Computed values

DFT-HSE06 gives an N atom (bonded to 3 Si at 1.76 to 1.78 Å; 1.8 Å from the defect's centre; 0.9 Å into the 4H-SiC from the interface) at a Si dangling bond (backed by two C and one N) (charge 0; spin moment 1 μB; 0.7 Å into the 4H-SiC from the interface) in a stack of 4H-SiC(112̄0) surface covered with nitrided SiO₂ (remark: one small model of the interface) an intrinsic-atomic-orbital (IAO) charge of N (ground state) of -1.06 e. DFT-HSE06 gives an N atom (bonded to 1 H at 1.02 Å and 2 Si at 1.77 to 1.80 Å; 1.8 Å into the amorphous Si3N4 from the interface at the N face (000-1) of GaN) in a stack of slab of GaN with Si₃N₄-covered polar faces (remark: one small model of the interface) an intrinsic-atomic-orbital (IAO) charge of N (ground state) of -1.00 e. DFT-HSE06 predicts that an N atom (bonded to 3 Si at 1.70 to 1.72 Å; 4.7 Å from the defect's centre; 3.7 Å into the amorphous Si4O5N2 from the interface) at interstitial H (charge -1; 4.2 Å into the amorphous Si4O5N2 from the interface) in a stack of Si₄O₅N₂/Si(001) interface (remark: one small model of the interface) has an intrinsic-atomic-orbital (IAO) charge of N (ground state) of -1.18 e.